DFT results

crystal	space group	theory	result
Ag2HgGeSe2S2	C2	r²SCAN+rVV10	calculated least direct gap 0.51 eV
LaZr₃N₅	P2/m, no. 10	hybrid DFT (HSE06)	calculated least direct gap 0.37 eV; calculated band gap with spin-orbit coupling 0.36 eV